Calculated properties

r2SCAN gives wurtzite SiGe (P6_3mc) (-3.6% uniaxial strain along [0001], other dimensions held) a strain energy per atom of 18.88 meV per atom and a stress along the uniaxial loading direction (positive for tension) of -8.137 GPa.